| Formula | Space group | Case | Functional | Remark | Result |
|---|---|---|---|---|---|
| cubic SiC | F-43m | Ta substituting for Si at an undissociated screw dislocation, Burgers vector 1/2⟨110⟩, line along ⟨110⟩, core structure: glide set, reconstructed with a double period, one defect per 12.3 Å of line | HSE06 on r2SCAN geometries | the same calculation in r2SCAN missed its lab check in Si | binding energy to the dislocation in charge state +1 (positive = attractive) 1.23 eV |
| hexagonal GaN | P6_3mc | substitutional Cu on the Ga site at a pure-edge threading dislocation (b = a), Burgers vector 1/3⟨11-20⟩, line along [0001], glide plane (1-100), core structure: 8 ring, one defect per 10.4 Å of line | r2SCAN | this method missed its lab check in Si; the clean core has a lower form, which was corrected for | binding energy to the dislocation in charge state -1 (positive = attractive) 1.69 eV; binding energy to the dislocation in charge state 0 (positive = attractive) 1.92 eV; binding energy to the dislocation in charge state -2 (positive = attractive) 1.93 eV |
| InP | F-43m | interstitial Li at the P core of the perfect 60° dislocation, Burgers vector 1/2⟨110⟩, line along ⟨110⟩, glide plane (111), core structure: glide set, with a 5/7 ring and a single period, one defect per 16.7 Å of line | HSE06 on r2SCAN geometries | the same calculation in r2SCAN missed its lab check in Si; includes the potential of a charged line, which depends on the cell | binding energy to the dislocation in charge state +1 (positive = attractive) 0.53 eV |
| cubic GaSb | F-43m | Ge_Sb at the Ga core of the 30° Shockley partial dislocation, Burgers vector 1/6⟨112⟩, line along ⟨110⟩, glide plane (111), core structure: glide set, with its core atoms paired along the line, one defect per 17.3 Å of line | r2SCAN | this method missed its lab check in Si; only the best place tried, as it's hardly bound or is repelled; includes the potential of a charged line, which depends on the cell | binding energy to the dislocation in charge state -1 (positive = attractive) -0.04 eV |
| GaAs | F-43m | B on Ga's site at the As core of the 90° Shockley partial, Burgers vector 1/6⟨112⟩, line along ⟨110⟩, glide plane (111), core structure: glide set, with the double-period reconstruction, one defect per 16.0 Å of line | r2SCAN | this method missed its lab check in Si | defect–dislocation interaction energy, attraction counted as positive, Fermi energy 0.2 eV above the valence band edge 0.41 eV; defect–dislocation interaction energy, attraction counted as positive, Fermi energy 0.82 eV above the valence band edge 0.92 eV |